Calculated properties

| crystal | case | functional | remark | activation barrier from the separately adsorbed reactants [eV] |
|---|---|---|---|---|
| the reaction Ti(N(CH3)2)* + H* → Ti* + HN(CH3)2* on Si-terminated C54-TiSi2(111) | - | r²SCAN+rVV10//rev-vdW-DF2 | the same calculation in rev-vdW-DF2 missed its lab check; only an estimate, as no saddle converged | 1.22 |
| elementary step Mo(CH2CHCH2)* + O* → Mo(CH2CCH2)* + OH* on Mo(321) | - | RPBE//rev-vdW-DF2 | - | 1.65 |
| elementary step cyclo[CCH2CH2CHCHCH2CH2CH]* + O* -> cyclo[CCCH2CH2CHCHCH2CH2]* + OH* on the Ru(0001) surface | - | r²SCAN+rVV10//rev-vdW-DF2 | the same calculation in rev-vdW-DF2 missed its lab check | 1.22 |
| the reaction Co(iPr-amd)* + H* → Co* + HiPr-amd* on Si-terminated CoSi2(111) | HiPr-amd: N,N'-diisopropylacetamidine, iPr-amd: N,N'-diisopropylacetamidinate | rev-vdW-DF2 | this method missed its lab check; the saddle is only one stage's, and another may be higher; DFT didn't follow the whole path | 0.98 |
| Cl* + Si3H8* → HCl* + SiH3SiH2SiH2* on Si-terminated tetragonal MoSi2(112) | - | r²SCAN+rVV10//rev-vdW-DF2 | the same calculation in rev-vdW-DF2 missed its lab check | 1.47 |
| elementary step *RhF6 + *BH2 → *RhF5 + *BH2F on the Rh(111) surface | - | RPBE//rev-vdW-DF2 | further bonds break past the saddle | 0.45 |
| elementary step NH3* + O* → NH2* + OH* on Ir(211) | - | RPBE//rev-vdW-DF2 | the barrier may be too low, as DFT didn't follow the whole path | 0.75 |
| the reaction Si3H8* + Cl* → SiH3SiH2SiH2* + HCl* on Si-terminated PtSi(011) (axes b < a < c) | - | RPBE//rev-vdW-DF2 | - | 1.52 |
| elementary step cyclo[C(CHCH)CHCHCHCH]* + O* -> cyclo[C(CHC)CHCHCHCH]* + OH* on the Ni(111) surface | - | RPBE//rev-vdW-DF2 | - | 1.40 |
| reaction Cu(hfac)* + O* → Cu(CF3C(O)CC(CF3)O)* + OH* on Cu(111) | hfac: hexafluoroacetylacetonate | RPBE//rev-vdW-DF2 | - | 2.45 |
| reaction ZrCl4* + SiH3* → ZrCl3* + SiH3Cl* on Si-terminated ZrSi2(021) (axes c < a < b) | - | RPBE//rev-vdW-DF2 | the saddle has no imaginary mode on a rigid slab | 1.01 |
| conversion of SiCH3* + H* to CH4* + Si* over IrSi(011) with Si termination (b the shortest axis, c the longest) | - | rev-vdW-DF2 | this method missed its lab check | 1.82 |